Simulation summary

[our DFT code (PBE)] Σ5(310) Cu boundary containing Zr solute: segregation energy = -1.63 eV per solute, embrittling potency = -1.46 eV per solute, segregation energy of the least bound solute = -1.63 eV, boundary expansion = 1.13 Å
[our DFT code (PBE)] Σ5(310) Ir boundary containing Zr solute: segregation energy = -1.79 eV per solute, embrittling potency = -0.915 eV per solute, segregation energy of the least bound solute = -1.79 eV, boundary expansion = 1.09 Å
[VASP (PBEsol)] Σ5(210) grain boundary in copper with co-segregated boron and hafnium: segregation energy = -1.65 eV per solute, embrittling potency = -0.675 eV per solute, boundary expansion = 0.959 Å
[our DFT code (PBE)] Fe Σ3(111) GB + B + W: segregation energy = -1.16 eV per solute, embrittling potency = -0.516 eV per solute, boundary expansion = 0.953 Å